{"formula": "rhombohedral Cd2 Hg1 Te4 Zn1", "sg": "R3m", "xc": "DFT-HSE06", "computed widest gap near the Fermi level [eV]": 1.035, "computed gap between filled and empty levels [eV]": 1.035}
{"formula": "Bi2Sb2Te3", "sg": "R-3m", "case": "(11-20) surface, 4.4 Å film", "xc": "DFT-PBEsol", "work function [eV]": 4.03}
{"formula": "monoclinic As3 In5 S3", "sg": "Pm", "case": "point defect Sn_In (next to 4 As), 1-in-15 replacement", "xc": "optB86b-vdW", "remark": "doubtful: it includes the strain energy of another functional's geometry", "substitution energy [eV]": 0.77}
{"formula": "trigonal Cu1 Pt2 Si2 Sr1", "sg": "P-3m1", "case": "point defect Ge_Si, 1-in-8 replacement", "xc": "DFT-PBEsol", "remark": "doubtful: it relaxed to a cell whose proportions differ from the given one's by over 8%", "density of states within about 0.4 eV of the Fermi level [states/eV per atom]": 0.352}
{"formula": "rhombohedral As6 Co6 Mn2 Ti1", "sg": "R-3", "xc": "BEEF-vdW", "magnetic moment [μB per atom]": 0.52}
{"formula": "tetragonal Co1 Ni4 Pd1", "sg": "P4mm", "xc": "DFT-PBEsol", "volume [Å³ per atom]": 11.2}
{"formula": "Cs3MnI5", "sg": "I4/mcm", "case": "neutral Cs vacancy (11-fold site), 36-atom cell", "xc": "DFT-r2SCAN", "mean outward shift of the defect site's first shell of neighbours [Å]": 0.027, "largest shift of a host atom [Å]": 0.276}
{"formula": "cubic N1 Ni8(111) slab", "sg": "Fm-3m", "case": "4.1 Å thick layer", "xc": "DFT-HSE06", "remark": "doubtful", "largest spin moment on one atom [μB]": 0.989}
{"formula": "monoclinic C8 Mo1 Nb2 Ta5", "sg": "C2/m", "case": "point defect Sc_Ta (site 1 of 4), 1-in-10 replacement", "xc": "MVS", "density of states within about 0.4 eV of the Fermi level [states/eV per atom]": 0.306}
{"formula": "Heusler Co2MnGa", "sg": "Fm-3m", "xc": "DFT-PBEsol", "volume [Å³ per atom]": 11.2}
{"formula": "tetragonal Ge1 Mn3", "sg": "I4/mmm", "experimental value": "ordered moment 1.9 μB (D0_22, for Mn, 298 K, composition Mn3.4Ge, site II)", "xc": "DFT-r2SCAN", "density of states within about 0.4 eV of the Fermi level [states/eV per atom]": 0.537, "spin polarisation near the Fermi level [%]": -28.47, "largest spin moment on one atom [μB]": 3.712}
{"formula": "Cu1 Rh3 Zn2", "case": "film, in (010) orientation,, slab thickness ca. 13 Å, Miller indices {110} referred to the underlying cubic lattice", "xc": "DFT-HSE06", "computed band gap [eV]": 0.00}
{"formula": "orthorhombic N4 Si1 Sn1 Zn2", "sg": "Pmn21", "xc": "DFT-PBEsol", "elastic Debye temperature [K]": 562.0}
{"formula": "Ca2PtPd3Ga4", "sg": "P-4m2", "case": "neutral Ca-on-Pd antisite (5-fold site), 30-atom cell, from the pure elements", "xc": "DFT-HSE06", "remark": "doubtful: it includes the strain energy of another functional's geometry", "formation energy [eV]": 3.13}
{"formula": "monoclinic Mo2 Se8 Ta1 W1", "sg": "Cm", "case": "point defect Nb_Mo (site 1 of 2), 1-in-4 replacement", "xc": "DFT-r2SCAN", "remark": "doubtful: it includes the strain energy of another functional's geometry", "substitution energy [eV]": -0.69}
{"formula": "rhombohedral Lu2 O6 Sc1 Y1", "sg": "R3", "case": "point defect P_O (site 1 of 2), 1-in-24 replacement", "xc": "DFT-HSE06", "lattice constant a [Å]": 5.642, "lattice constant c [Å]": 14.93, "mean distance from the doped site to its 4 nearest neighbours [Å]": 2.567, "change in volume per atom [%]": 2.935}